{"compound": "(01-12)-oriented CuAlF6 surface", "space_group": "R-3", "method": "r²SCAN+rVV10", "semilocal ionisation energy [eV]": 11.28, "semilocal electron affinity [eV]": 9.27}
{"compound": "(301)-oriented PbSn9O20 surface", "space_group": "P2/m", "method": "r²SCAN+rVV10", "semilocal ionisation energy [eV]": 8.12, "semilocal electron affinity [eV]": 6.73}
{"compound": "(100)-oriented VBO4 surface", "space_group": "I-4", "method": "r²SCAN+rVV10", "semilocal ionisation energy [eV]": 9.19, "semilocal electron affinity [eV]": 5.85}
{"compound": "(0001)-oriented Sc4O4(OH)2Se surface", "space_group": "R-3m", "method": "r²SCAN+rVV10", "semilocal ionisation energy [eV]": 1.62, "semilocal electron affinity [eV]": 0.21}
{"compound": "(102)-oriented RbCuZnTe2 surface", "space_group": "I-4m2", "method": "r²SCAN+rVV10", "remark": "about 2.6 eV less on a face of like energy; the crystal distorts in a learned potential", "semilocal ionisation energy [eV]": 4.27, "semilocal electron affinity [eV]": 2.99}
{"compound": "(010)-oriented Sr5LaAlHf3Ge2O18 surface", "space_group": "Cm", "system": "against: GaN", "method": "DFT (r2SCAN)", "remark": "a learned potential puts a cut that couldn't be used 0.20 J/m² lower", "semilocal ionisation energy [eV]": 6.73, "semilocal electron affinity [eV]": 1.85}
{"compound": "NdTbGaAlO6", "space_group": "P21", "system": "(100) surface, against: GaN", "method": "DFT (r2SCAN)", "remark": "a learned potential puts a cut that couldn't be used 0.15 J/m² lower; 4f levels left out", "semilocal ionisation energy [eV]": 6.56, "semilocal electron affinity [eV]": 0.73}
{"compound": "Ba2SnB6O12", "space_group": "R-3", "system": "(0001) surface", "method": "DFT (r2SCAN)", "semilocal ionisation energy [eV]": 4.66, "semilocal electron affinity [eV]": 0.94}
{"compound": "(0001)-oriented Ga2AlS4 surface", "space_group": "R-3m", "method": "r²SCAN+rVV10", "semilocal ionisation energy [eV]": 7.62, "semilocal electron affinity [eV]": 5.65}
{"compound": "Mn(SeO3)(SeO4)", "space_group": "P-3", "system": "(0001) surface", "method": "r²SCAN+U+rVV10", "remark": "edges about 3.5 eV higher on a face of like energy", "semilocal ionisation energy [eV]": 9.51, "semilocal electron affinity [eV]": 7.86}
{"compound": "(101)-oriented Ba2CuInO3Te surface", "space_group": "P4/nmm", "method": "r²SCAN+rVV10", "remark": "about 0.7 eV less on a face of like energy", "semilocal ionisation energy [eV]": 3.55, "semilocal electron affinity [eV]": 3.28}
{"compound": "(100)-oriented InNbMoO7 surface", "space_group": "P21/m", "method": "r²SCAN+rVV10", "remark": "about 2.1 eV less on a face of like energy", "semilocal ionisation energy [eV]": 9.17, "semilocal electron affinity [eV]": 6.45}